According to RPBE//r2SCAN+rVV10, the reaction N(surface) + 3/2 F2(g) → 3 F(surface) + 1/2 N2(g) on GaN(0001), with three F for every four top Ga atoms, after replacing 3.8 N per nm² by 3 F each (1.05 nm² cell) (remark: not checked against measurements; a rebuilt layer, which a real surface needn't reach; the polar slab has an unscreened field) has a mean reaction energy (from zero up to this coverage) of -8.83 eV.
According to r2SCAN on HSE06 geometries, Ti on Hf's site next to a vacancy of Si in HfSiO4 (I41/amd) (charge -1, spin 1/2, about C2v symmetry, nucleus: Ti with 6 O at 1.75 to 2.37 Å, part of the defect, 3.43 Å from the atom with the most spin) (remark: not checked against measurements) has a quadrupole coupling eQVzz/h of ⁴⁷Ti of -21.6 MHz.
At the GGA-PBEsol level, GaN in the NaCl (B1) structure containing 12.5% magnesium and 4.17% molybdenum on the metal sites (fully relaxed, single Ga₄₀Mg₆Mo₂N₄₈ SQS) (remark: not checked against measurements) shows a lattice constant a of 4.250 Å.
At the LAK on r2SCAN geometries level, an O atom (bonded to 1 In and 3 Zn; 2.83 Å from the defect) at interstitial H (charge -1; as a hydroxyl; nearest metals Zn at 2.2 Å, Zn at 2.2 Å, Zn at 2.6 Å, In at 2.7 Å and In at 2.9 Å) in amorphous In-Zn oxide (In:Zn = 1:2) (remark: such values missed their lab check; a learned potential made the glass; it may ionize in a larger cell; metals trap two of the electrons, and in HSE06 such forms are almost never as stable as charge +1) shows a quadrupole coupling C_Q of ¹⁷O of -0.81 MHz.
According to LAK on r2SCAN geometries, an O atom (bonded to 2 Ga and 1 Zn; to 2 Ga and 2 Zn without the defect; 2.91 Å from the defect) at an O vacancy holding two H (charge +2; as one H on metal and a hydroxyl; the missing O was bonded to 2 Ga and 1 Zn; nearest metals Ga at 1.7 Å, Zn at 2.0 Å, Ga at 2.9 Å, Zn at 3.0 Å and Ga at 3.3 Å) in amorphous Ga-Zn oxide (Ga:Zn = 1:5) (remark: such values missed their lab check; a learned potential made the glass; the sign means little, as η is near 1) has a quadrupole coupling C_Q of ¹⁷O of 3.94 MHz.
According to B3LYP-D4/C-PCM, the second intermediate in the aqueous cleavage of the Si-Si bond of SiH3-SiH3 (a cluster model of silicon) by OH⁻ (1 further explicit water, etchant at 1 mol/L, associative path; at this point: with the bond broken and a new group on the center) has a Si-Si distance (bond to the leaving group) of 4.163 Å, a Si-O distance (new bond) of 1.654 Å and an angle between the new bond and the bond to the leaving group of 46 degrees.
According to r²SCAN, a vacant oxygen site near the boundary between (112̄0)-oriented ZnO and its amorphous Al₂O₃ overlayer (5.5 Å into the ZnO from interface 1, total charge 0, reaction: the O vacancy + H2 → 2 H on its cations) (remark: one path at one site in one model; only H's modes are counted; not checked against measurements) has a zero-point correction to the forward barrier (with hydrogen) of -0.143 eV, a zero-point correction to the forward barrier (with deuterium) of -0.101 eV, a zero-point correction to the reverse barrier (with hydrogen) of -0.077 eV, a zero-point correction to the reverse barrier (with deuterium) of -0.054 eV, a zero-point correction to the reaction energy (with hydrogen) of -0.066 eV and a zero-point correction to the reaction energy (with deuterium) of -0.047 eV.
At the r2SCAN+rVV10 on r2SCAN geometries level, one impact of a neutral 25 eV Xe atom on monolayer of WSe2 (incident along the normal, on a line that passes 0.51 Å from Se at the top and 1.48 Å from W 1.7 Å below the top, slab at 0 K, at the moment of the greatest force on the projectile) (remark: not checked against measurements; one trajectory, not a mean) shows a potential energy (relative to the slab at rest and the projectile far away) of 10.85 eV.
At the binary-encounter-Bethe (BEB) theory on Hartree-Fock orbitals with an ωB97M-V threshold level, gaseous NHCl (name: chlorohydridonitrogen) (remark: this method missed its lab check) shows a peak total electron-impact ionization cross section of 5.24 Å².
According to LAK on r2SCAN geometries, an O atom (bonded to 1 Ga and 3 Zn at 1.91 to 2.21 Å) in amorphous Ga-Zn oxide (Ga:Zn = 1:2) (defect-free, quenched sample 5) (remark: such values missed their lab check; a learned potential made the glass) has a quadrupole coupling C_Q of ¹⁷O of 3.19 MHz.
At the HSE06 level, an O vacancy–H complex near the amorphous Al₂O₃/bixbyite In₂O₃(001) interface (5.2 angstroms inside the Al₂O₃ (amorphous) from interface 1) (remark: one site in one model; the defect moves or rebonds away from this site; a lower structure may be missing; the passivant doesn't stay bonded at the defect; includes a wider rearrangement of the stack; not checked against measurements) shows a binding energy (positive if bound) relative to a free H atom (Fermi level at the VBM of bixbyite In2O3) of 5.72 eV, a binding energy (positive if bound) relative to a free H atom (Fermi level at mid-gap of bixbyite In2O3) of 4.41 eV and a binding energy (positive if bound) relative to a free H atom (Fermi level at the CBM of bixbyite In2O3) of 3.11 eV.
At the r²SCAN level, a Zn atom (bonded to 4 O and 1 H; to 4 O without the defect; 1.53 Å from the defect) at an O vacancy holding two H (charge +2; as one H on metal and a hydroxyl; the missing O was bonded to 2 Ga and 2 Zn; nearest metals Zn at 1.5 Å, Ga at 1.9 Å, Zn at 2.2 Å, Ga at 2.3 Å and Ga at 3.3 Å) in a-InGaZnO (In:Ga:Zn = 1:3:2) (remark: not checked against measurements; a learned potential made the glass; without the cell's charged background, about 0.2 eV higher per unit of positive charge; with the core hole its sign may differ) shows an initial-state Zn 1s binding-energy shift (relative to its element's mean in the defect-free film) of 0.00 eV and an initial-state Zn 1s binding-energy shift (relative to the same atom without the defect) of 0.00 eV.
According to PBEsol on HSE06 geometries, the (P_Si–N_O) defect complex in zircon-type ZrSiO₄ (charge -1, spin 1/2, about C1 symmetry, nucleus: Si with 4 O at 1.61 to 1.63 Å, 3.68 Å from the atom with the most spin) (remark: this charge is never the stable one; the isotropic part lacks core polarization) has an isotropic ²⁹Si hyperfine coupling a of -0.30 MHz and an axial ²⁹Si hyperfine coupling b (A∥ = a + 2b) of -0.56 MHz.
According to r2SCAN+rVV10, bare anatase TiO₂(001) after fluorine-for-oxygen substitution (3.1 O nm⁻² replaced, F:O exchange ratio 2:1) (surface area of 1.28 nm² per cell) (remark: the starting surface has a lower form) has a mean Bader charge before the modification (surface Ti bonded to 1 F of the added atoms) of 2.29 e, a mean Bader charge after the modification (surface Ti bonded to 1 F of the added atoms) of 2.34 e, a mean length of the intact back bonds to O before the modification (surface Ti bonded to 1 F of the added atoms) of 1.930 Å and a mean length of the intact back bonds to O after the modification (surface Ti bonded to 1 F of the added atoms) of 1.917 Å.
At the rev-vdW-DF2 level, an ordered monolayer of the alkyne C8H6 (R-C≡CH → RCC* + ½ H2, R = phenyl) on clean NiAl(110) (areal density 4.33 nm⁻², 2-molecule supercell) (remark: this kind of calculation missed its lab check) shows a monolayer thickness (from the uncoated surface's top atom to the molecules', not counting H) of 5.7 Å.
At the HSE06 on r2SCAN geometries level, nickel replacing germanium at the Shockley partial of 90° character in Ge (Fd3̄m, cubic) (Burgers vector 1/6⟨112⟩, line along ⟨110⟩, glide plane (111), core structure: glide set, with the single-period reconstruction, one defect per 16.1 Å of line) (remark: not checked against measurements; an electronic state is unsure) shows a most stable charge state (at the core, Fermi level at mid-gap) of -1 e, a most stable charge state (in the bulk, Fermi level at mid-gap) of -1 e, a transition level above the bulk valence band (0/-1, at the core) of 0.18 eV, a transition level above the bulk valence band (0/-1, in the bulk) of 0.10 eV and a transition level above the bulk valence band (-1/-2, in the bulk) of 0.40 eV.